{"compound": "CoPdGe", "space_group": "P4/nmm", "method": "DFT-LDA", "DOS within ~0.2 eV of E_F [states/eV per atom]": 1.034, "spin polarization near E_F [%]": -45.04, "maximum atom-resolved spin moment [μB]": 0.395}
{"compound": "AuAgIn2Sn6", "space_group": "C2", "system": "in the AuCuIn2Sn6 lattice", "method": "DFT (PBE)", "remark": "doubtful", "DOS within ~0.2 eV of E_F [states/eV per atom]": 0.428}
{"compound": "TaW6", "space_group": "Fmmm", "method": "DFT (PBEsol)", "DOS within ~0.2 eV of E_F [states/eV per atom]": 0.385}
{"compound": "AlPN2", "space_group": "P-6m2", "system": "in the AlBN2 lattice", "method": "r2SCAN meta-GGA", "DOS within ~0.2 eV of E_F [states/eV per atom]": 0.301, "average band velocity magnitude at E_F [10⁵ m/s]": 7.157}
{"compound": "Si3GeSn2", "space_group": "Imm2", "system": "uniaxially strained by +0.8% along [001]", "method": "r2SCAN meta-GGA", "remark": "doubtful: the average over energy may be far from the value at the Fermi level itself, and can even change the other way", "DOS within ~0.2 eV of E_F [states/eV per atom]": 0.036}
{"compound": "Ga4AsBi3", "space_group": "Amm2", "method": "AM05", "DOS within ~0.2 eV of E_F [states/eV per atom]": 0.128}
{"compound": "TlFeO3", "space_group": "R-3c", "system": "-1% (10-10) biaxial strain", "method": "DFT (PBE)", "DOS within ~0.2 eV of E_F [states/eV per atom]": 0.486, "spin polarization near E_F [%]": -48.51, "maximum atom-resolved spin moment [μB]": 2.743, "strain energy [meV/atom]": 1.869, "average in-plane normal stress (+ tensile, − compressive) [GPa]": -2.338}
{"compound": "YVS6", "system": "two-dimensional structure, biaxial in-plane strain ε = +2.4%", "method": "DFT-LDA", "remark": "doubtful: the average over energy may be far from the value at the Fermi level itself, and can even change the other way", "DOS within ~0.2 eV of E_F [states/eV per atom]": 0.373}
{"compound": "AuGaAl", "space_group": "F-43m", "system": "+4.5% biaxial strain in the (001) plane, other dimensions held", "method": "DFT (PBEsol)", "DOS within ~0.2 eV of E_F [states/eV per atom]": 0.329, "average band velocity magnitude at E_F [10⁵ m/s]": 10.14, "strain energy [meV/atom]": 44.70, "average in-plane normal stress (+ tensile, − compressive) [GPa]": 7.801}
{"compound": "Zr2NiZnAl2", "space_group": "C2/m", "system": "biaxially strained by -3% in the (001) plane, cell otherwise fixed", "method": "DFT (PBE)", "DOS within ~0.2 eV of E_F [states/eV per atom]": 0.664, "strain energy [meV/atom]": 27.87, "average in-plane normal stress (+ tensile, − compressive) [GPa]": -9.530}
{"compound": "rock-salt YSb", "system": "under an applied pressure of 4.5 GPa", "method": "r2SCAN meta-GGA", "DOS within ~0.2 eV of E_F [states/eV per atom]": 0.117}
{"compound": "NiSi", "space_group": "Pmmn", "system": "-2.25% uniaxial strain along [100]", "method": "TPSS", "DOS within ~0.2 eV of E_F [states/eV per atom]": 0.270, "average band velocity magnitude at E_F [10⁵ m/s]": 5.770, "strain energy [meV/atom]": 1.414, "σ (uniaxial, tension positive) [GPa]": -1.418}
{"compound": "ε-Ag3Sn", "space_group": "Pmmn", "method": "DFT (PBE)", "DOS within ~0.2 eV of E_F [states/eV per atom]": 0.273}
{"compound": "TiAlO3", "space_group": "R3c", "method": "DFT (PBEsol)", "DOS within ~0.2 eV of E_F [states/eV per atom]": 0.499, "spin polarization near E_F [%]": 99.55, "maximum atom-resolved spin moment [μB]": 0.679}
{"compound": "CdPbO2", "space_group": "P4/mmm", "system": "in the CdHgO2 lattice", "method": "DFT-LDA", "DOS within ~0.2 eV of E_F [states/eV per atom]": 0.103}
{"compound": "Li3In", "space_group": "Fm-3m", "method": "WC", "DOS within ~0.2 eV of E_F [states/eV per atom]": 0.402, "average band velocity magnitude at E_F [10⁵ m/s]": 8.420}